Q: What does RPBE//rev-vdW-DF2 give for the Ni(CO)4* → Ni(CO)3* + CO* step on a mixed Ni/Si-terminated NiSi(111) slab carrying 5.2 co-adsorbed Cl per nm² (1.16 nm² cell) (remark: an adsorbed state may be short-lived; the barrier may be far too high, as the path may not begin at the reactant's lowest pose; the layer rearranges into a higher form than its reference, and a lower one may exist; the search may have missed a lower arrangement of the layer; the barrier may be far too high, as the top wasn't joined to the reactant; no saddle, as the path falls straight to the products; the reactant is unbound in this method, so this means little)?
A: The forward barrier on the proposed reaction coordinate, measured from the adsorbed reactant is 2.02 eV.

Q: What does optB88-vdW//rev-vdW-DF2 give for the reaction Hf(HN(CH3)2)(N(CH3)2)2(NH2)* → Hf(N(CH3)2)2(NH2)* + HN(CH3)2* on Hf/N-terminated HfN(100) (remark: the same calculation in rev-vdW-DF2 missed its lab check; the barrier may be far too high, as the top wasn't joined to the reactant; no saddle, as the path falls straight to the products)?
A: The forward barrier on the proposed reaction coordinate, measured from the adsorbed reactant is 0.76 eV.

Task: estimate the r²SCAN+rVV10//rev-vdW-DF2 result for the reaction O2* → 2 O* on Ru(10-15) precovered with 2.2 tmm per nm² (1.35 nm² cell, tmm: trimethylenemethane) (remark: the same calculation in rev-vdW-DF2 missed its lab check on clean surfaces' barriers; the layer rearranges into a lower form than its reference; an adsorbed state may be short-lived; it may split as it lands; counts from the reactant's rearranged layer; the search may have missed a lower arrangement of the layer; no saddle was found on the path).
Answer: forward barrier on the proposed reaction coordinate, measured from the adsorbed reactant 0.00 eV

Q: What does r²SCAN+rVV10//rev-vdW-DF2 give for the reaction Ni(CH2CHCH2)(Cp)* → Ni(Cp)* + CH2CHCH2* on Ni-terminated δ-Ni2Si(100) (axes b < a < c) precovered with 1.9 CH2CHCH2 per nm² (1.05 nm² cell) (remark: the same calculation in rev-vdW-DF2 missed its lab check on clean surfaces' barriers; the layer rearranges into a higher form than its reference, and a lower one may exist; an adsorbate's ring lies on the surface, and has nearly left its metal; no saddle was found on the path)?
A: The forward barrier on the proposed reaction coordinate, measured from the adsorbed reactant is 0.73 eV.

Q: What does optB88-vdW//rev-vdW-DF2 give for the reaction Al(CH3CH(CH2)CH3)(EtCp)* → Al(CH3CH(CH2)CH3)* + (EtCp)* on Al-terminated NiAl(100) (remark: the same calculation in rev-vdW-DF2 missed its lab check; an adsorbate's ring lies on the surface, and has nearly left its metal; no saddle, as the path falls straight to the products)?
A: The forward barrier on the proposed reaction coordinate, measured from the adsorbed reactant is 0.21 eV.

Q: What does optB88-vdW//rev-vdW-DF2 give for the reaction MoCp2Cl2* → MoCp2Cl* + Cl* on Mo(110) precovered with 11.4 O per nm² (1.75 nm² cell) (remark: the same calculation in rev-vdW-DF2 missed its lab check on clean surfaces' barriers; the layer has a lower arrangement that the search missed; the barrier may be far too high, as the path may not begin at the reactant's lowest pose; the layer rearranges into a higher form than its reference, and a lower one may exist; no saddle was found on the path)?
A: The forward barrier on the proposed reaction coordinate, measured from the adsorbed reactant is 0.66 eV.

Task: estimate the RPBE//rev-vdW-DF2 result for the reaction Al(CH3CH(CH2)CH3)2I* → Al(CH3CH(CH2)CH3)I* + CH3CH(CH2)CH3* on Al/Cu-terminated η2-CuAl(001) (axes b < c < a) (remark: no saddle was found on the path).
Answer: forward barrier on the proposed reaction coordinate, measured from the adsorbed reactant 0.06 eV and energy of the highest point on the proposed path relative to the gas-phase reactant -0.34 eV

Q: What does optB88-vdW//rev-vdW-DF2 give for the splitting of adsorbed MoI3 into adsorbed MoI2 and one iodine adatom on the silicon-terminated (10-11) plane of hexagonal MoSi2 (remark: the same calculation in rev-vdW-DF2 missed its lab check; the surface itself rearranges; no saddle, as the path falls straight to the products; the top lies below the separated reactants or products)?
A: The forward barrier on the proposed reaction coordinate, measured from the adsorbed reactant is -0.01 eV.

Task: estimate the RPBE//rev-vdW-DF2 result for the reaction cyclo[C(CH3)CH(Si)CHCHCH]* → (MeCp)* + Si* on Sc/Si-terminated ScSi(010) (axes c < a < b) (remark: no saddle, as the path falls straight to the products).
Answer: forward barrier on the proposed reaction coordinate, measured from the adsorbed reactant 0.16 eV

Q: What does optB88-vdW//rev-vdW-DF2 give for the reaction IrF* → Ir* + F* on Al/Ir-terminated IrAl(110) precovered with 15.6 Al per nm² (1.02 nm² cell) (remark: the same calculation in rev-vdW-DF2 missed its lab check on clean surfaces' barriers; no saddle, as the path falls straight to the products)?
A: The forward barrier on the proposed reaction coordinate, measured from the adsorbed reactant is 0.18 eV.

Q: What does r²SCAN+rVV10//rev-vdW-DF2 give for Si3H8* → SiH3SiH2SiH2* + H* on Co/Si-terminated CoSi(100) with 1.3 iPr-amd per nm² (1.56 nm² cell, iPr-amd: N,N'-diisopropylacetamidinate) (remark: the same calculation in rev-vdW-DF2 missed its lab check on clean surfaces' barriers; an adsorbate has partly split; an adsorbed state may be short-lived; it may split as it lands; no saddle, as the path falls straight to the products; the slab's lower magnetic state isn't used)?
A: The forward barrier on the proposed reaction coordinate, measured from the adsorbed reactant is 0.36 eV.

Task: estimate the RPBE//rev-vdW-DF2 result for the reaction Hf(cyclo[CCHCHCHCH])CpCl2* → HfCpCl2* + cyclo[CCHCHCHCH]* on Si-terminated HfSi(210) (axes b < c < a) (remark: an adsorbate's ring lies on the surface, and has nearly left its metal; no saddle was found on the path).
Answer: forward barrier on the proposed reaction coordinate, measured from the adsorbed reactant 0.71 eV

Task: estimate the r²SCAN+rVV10//rev-vdW-DF2 result for the bond scission of adsorbed AlHF2 that gives AlHF* and F* on platinum (111) (remark: the same calculation in rev-vdW-DF2 missed its lab check; no saddle was found on the path).
Answer: forward barrier on the proposed reaction coordinate, measured from the adsorbed reactant 1.24 eV and energy of the highest point on the proposed path relative to the gas-phase reactant -0.02 eV

Task: estimate the optB88-vdW//rev-vdW-DF2 result for dissociation of adsorbed Ir(CH2CHCH2) into adsorbed Ir and adsorbed CH2CHCH2 on Si-terminated IrSi(011) (axes b < a < c) precovered with 15.3 Si atoms/nm² (1.57 nm² cell) (remark: the same calculation in rev-vdW-DF2 missed its lab check on clean surfaces' barriers; the surface itself rearranges; an adsorbed state may be short-lived; the layer is metastable; no saddle was found on the path).
Answer: forward barrier on the proposed reaction coordinate, measured from the adsorbed reactant 0.49 eV and E_max(proposed path) − E(separately adsorbed products) 0.29 eV

Task: estimate the r²SCAN+rVV10//rev-vdW-DF2 result for the reaction Cu(Me-amd)* → Cu(CH3NC(CH3)NCH2)* + H* on Al-terminated θ-CuAl2(001) precovered with 15.7 Al per nm² (1.46 nm² cell, Me-amd: N,N'-dimethylacetamidinate) (remark: the same calculation in rev-vdW-DF2 missed its lab check on clean surfaces' barriers; the surface itself rearranges; an adsorbed state may be short-lived; no saddle was found on the path).
Answer: forward barrier on the proposed reaction coordinate, measured from the adsorbed reactant 1.52 eV

Task: estimate the rev-vdW-DF2 result for the reaction Ir(C2H4)2(acac)* → Ir(CH3C(O)CC(CH3)O)(C2H4)2* + H* on Ir(111) precovered with 5.0 C2H5 per nm² (1.61 nm² cell, acac: acetylacetonate) (remark: this method missed its lab check on clean surfaces' barriers; the barrier may be far too high, as the top wasn't joined to the reactant; no saddle, as the path falls straight to the products).
Answer: forward barrier on the proposed reaction coordinate, measured from the adsorbed reactant 2.47 eV

Task: estimate the rev-vdW-DF2 result for the elementary step SiClI* → SiI* + Cl* at the Si/Ti-terminated (0001) surface of Ti5Si3 (remark: this method missed its lab check; the program warned about an electronic state; no saddle, and the path may rise further).
Answer: forward barrier on the proposed reaction coordinate, measured from the adsorbed reactant 0.24 eV

Q: What does optB88-vdW//rev-vdW-DF2 give for the reaction Si3H8* → SiH3SiH2* + SiH3* on Si-terminated NiSi2(111) precovered with 5.2 CH2CHCH2 per nm² (1.15 nm² cell) (remark: the same calculation in rev-vdW-DF2 missed its lab check on clean surfaces' barriers; the surface itself rearranges; the layer has a lower arrangement that the search missed; the search may have missed a lower arrangement of the layer; no saddle, and the path may rise further)?
A: The forward barrier on the proposed reaction coordinate, measured from the adsorbed reactant is 2.99 eV.

Task: estimate the rev-vdW-DF2 result for the reaction AlH3(N(CH3)3)* → AlH2(N(CH3)3)* + H* on Al-terminated γ-TiAl(110) precovered with 8.8 Cl per nm² (1.37 nm² cell) (remark: this method missed its lab check on clean surfaces' barriers; the surface itself rearranges; the layer rearranges into a lower form than its reference; an adsorbed state may be short-lived; it may split as it lands; the layer has a lower arrangement that the search missed; counts from the reactant's rearranged layer; the search may have missed a lower arrangement of the layer; may include a further rebuilding of the surface; the layer is metastable; no saddle, as the path falls straight to the products).
Answer: forward barrier on the proposed reaction coordinate, measured from the adsorbed reactant 0.23 eV

Task: estimate the r²SCAN+rVV10//rev-vdW-DF2 result for the reaction SiH2I2* → SiHI2* + H* on Si-terminated MnP-type RhSi(011) (axes b < a < c) precovered with 8.8 Cl per nm² (1.58 nm² cell) (remark: the same calculation in rev-vdW-DF2 missed its lab check on clean surfaces' barriers; no saddle, and the path may rise further).
Answer: forward barrier on the proposed reaction coordinate, measured from the adsorbed reactant 0.58 eV and E_max(proposed path) − E(separately adsorbed products) 1.58 eV

Q: What does r²SCAN+rVV10//rev-vdW-DF2 give for the reaction Al(iPr-amd)(CH3)2* → Al(iPr-amd)(CH3)* + CH3* on Co(0001) (iPr-amd: N,N'-diisopropylacetamidinate) (remark: the same calculation in rev-vdW-DF2 missed its lab check; its magnetic state may differ from rev-vdW-DF2's; no saddle, as the path falls straight to the products)?
A: The forward barrier on the proposed reaction coordinate, measured from the adsorbed reactant is 0.03 eV and the energy of the highest point on the proposed path relative to the gas-phase reactant is -1.28 eV.

Task: estimate the RPBE//rev-vdW-DF2 result for the splitting of surface-bound SiH2Cl2 into adsorbed SiHCl2 and one hydrogen adatom on the silicon-terminated (10-12) face of NbSi2 precovered with 16.3 fluorine atoms per square nanometer (1.53 nm² cell) (remark: the surface itself rearranges; the layer rearranges into a lower form than its reference; it may split as it lands; the layer has a lower arrangement that the search missed; counts from the reactant's rearranged layer; may include a further rebuilding of the surface; no saddle, and the path may rise further; the reactant is unbound in this method, so this means little; the top lies below the separated reactants or products).
Answer: forward barrier on the proposed reaction coordinate, measured from the adsorbed reactant 1.22 eV

Q: What does rev-vdW-DF2 give for the reaction Mo((CH3)3CN)(N(CH3)2)2* → Mo(N(CH3)2)2* + (CH3)3CN* on Si-terminated Mo5Si3(110) (remark: this method missed its lab check; no saddle was found on the path)?
A: The forward barrier on the proposed reaction coordinate, measured from the adsorbed reactant is 0.39 eV.

Q: What does rev-vdW-DF2 give for the reaction AlH3(N(CH3)3)* → AlH2(N(CH3)3)* + H* on Al/Sc-terminated Al3Sc(111) precovered with 3.0 (Cp) per nm² (2.03 nm² cell) (remark: this method missed its lab check on clean surfaces' barriers; the surface itself rearranges; may include a further rebuilding of the surface; no saddle, as the path falls straight to the products)?
A: The forward barrier on the proposed reaction coordinate, measured from the adsorbed reactant is 0.09 eV and the energy of the highest point on the proposed path relative to the gas-phase reactant is -1.18 eV.

Task: estimate the RPBE//rev-vdW-DF2 result for the reaction Pt(CH3)2(CO)2* → Pt(CH3)2(CO)* + CO* on Si-terminated PtSi(011) (axes b < a < c) precovered with 5.7 I per nm² (1.58 nm² cell) (remark: the surface itself rearranges; the barrier may be too high, as the path starts above the reactants' lowest state; no saddle was found on the path; the reactant is unbound in this method, so this means little).
Answer: forward barrier on the proposed reaction coordinate, measured from the adsorbed reactant 1.16 eV

Q: What does optB88-vdW//rev-vdW-DF2 give for the decomposition of adsorbed SiHI2 to adsorbed SiHI and adsorbed I on silicon-terminated TiSi(210) (indexed with b < c < a) (remark: the same calculation in rev-vdW-DF2 missed its lab check; a bond is so stretched that an adsorbate may be little more than its pieces; no saddle, as the path falls straight to the products)?
A: The forward barrier on the proposed reaction coordinate, measured from the adsorbed reactant is 0.06 eV.

Task: estimate the RPBE//rev-vdW-DF2 result for Al(CH3)3_ad → Al(CH3)2_ad + CH3_ad on Ta-precovered Al3Ta(110) (Al-term., 17.9 Ta_ad/nm²) (1.4 nm² cell) (remark: an adsorbed state may be short-lived; it may split as it lands; no saddle, as the path falls straight to the products).
Answer: forward barrier on the proposed reaction coordinate, measured from the adsorbed reactant 0.29 eV

Q: What does optB88-vdW//rev-vdW-DF2 give for the reaction Rh(acac)(cod)* → Rh(cod)* + acac* on Rh(211) precovered with 5.6 Al per nm² (1.78 nm² cell, acac: acetylacetonate, cod: 1,5-cyclooctadiene) (remark: the same calculation in rev-vdW-DF2 missed its lab check on clean surfaces' barriers; it may split as it lands; no saddle was found on the path)?
A: The forward barrier on the proposed reaction coordinate, measured from the adsorbed reactant is 0.01 eV.

Q: What does r²SCAN+rVV10//rev-vdW-DF2 give for the elementary step WCl6* → WCl5* + Cl* on the Si termination of tetragonal WSi2(112) at 7.2 nm⁻² H precoverage (1.24 nm² cell) (remark: the same calculation in rev-vdW-DF2 missed its lab check on clean surfaces' barriers; the layer rearranges into a higher form than its reference, and a lower one may exist; a ligand has nearly left the adsorbed molecule; no saddle, and the path may rise further)?
A: The forward barrier on the proposed reaction coordinate, measured from the adsorbed reactant is 0.20 eV.

Task: estimate the RPBE//rev-vdW-DF2 result for Ta(CH3O)5(NH2)(ads) → Ta(CH3O)4(NH2)(ads) + CH3O(ads) on ε-TaN(10-11) (N termination) (remark: an earlier saddle may be higher; no saddle was found on the path).
Answer: forward barrier on the proposed reaction coordinate, measured from the adsorbed reactant 0.16 eV

Task: estimate the RPBE//rev-vdW-DF2 result for the reaction HCO* → CH* + O* on Si-terminated ZrSi2(021) (axes c < a < b) (remark: no saddle was found on the path).
Answer: forward barrier on the proposed reaction coordinate, measured from the adsorbed reactant 0.71 eV

Q: What does rev-vdW-DF2 give for the reaction NiCp(NO)* → Ni(NO)* + (Cp)* on Al-terminated Ni2Al3(10-11) (remark: this method missed its lab check; it probably has a faster way to split; no saddle, and the path may rise further)?
A: The forward barrier on the proposed reaction coordinate, measured from the adsorbed reactant is 0.32 eV and the energy of the highest point on the proposed path relative to the gas-phase reactant is -2.92 eV.